Calculated properties

Formula & Symmetry & Case & Theory & Result \\
\hline
Mg$_3$CdTe$_4$ & P$\bar{4}$m2 & - & r2SCAN+rVV10 & orientationally averaged coefficient of linear thermal expansion α$_L$ at room temperature from fully quasiharmonic r²SCAN calculations 5.0 ×10⁻⁶ K⁻¹; percentage of the positive CTE contribution offset by negative-Grüneisen modes at room temperature (r2SCAN) 48 %; adiabatic temperature change with pressure dT_ad/dP (300 K, r2SCAN with dispersion) 3.76 K/GPa \\
Ba4Mo3O10 & I4/mmm & - & PBEsol+U, on the structure from r2SCAN+U & electronic dielectric constant 6.76 \\
BaCu8Mg2V6O26 & Pm & - & r2SCAN+U & highest magnetic moment on any atom 0.71 μB; saturation magnetic polarisation J$_s$ 0.00 T; energy gain of the FM state over the most stable alternative spin configuration -10 meV per magnetic atom \\
ZnAl$_2$Se$_4$ & I$\bar{4}$ & temperature: 300, grain: 20, mass of: Zn, mass: 112.4 & Boltzmann equation in r2SCAN, with Zn's mass set to 112.4 & direction-averaged κ$_L$ (20 nm grains, 300 K, r²SCAN phonon BTE, one element's mass changed) 1.61 W/mK \\